crystal, system, functional, remark, QCC C_Q for Zn-67 [MHz]
am-InGaZnO4, "Zn atom (bonded to 4 O; 2.54 Å from the defect) at interstitial H (charge +1; as a hydroxyl; nearest metals Ga at 2.5 Å, Zn at 2.5 Å, Zn at 2.5 Å, Zn at 2.6 Å and Ga at 3.0 Å)", LAK on r2SCAN geometries, such values missed their lab check; a learned potential made the glass, 26.6